interstitial H at the Σ11 (113)[1-10] symmetric tilt grain boundary in fluorite NiSi2, one solute atom per 0.72 nm²; PBEsol (remark: not checked against measurements); E_seg at the most stable site, relative to a bulk NiSi2 interstitial site (negative = bound) -1.02 eV